DFT results

| Crystal | Space group | Functional | Result |
|---|---|---|---|
| Ba5SeS3Te | Cm | PET-OMAD-S (machine-learned potential) | E_f -2.00 eV atom⁻¹ |
| orthorhombic Ga8S8Te3Se | Pmm2 | DFT (r2SCAN) | theoretical band gap Eg 2.37 eV |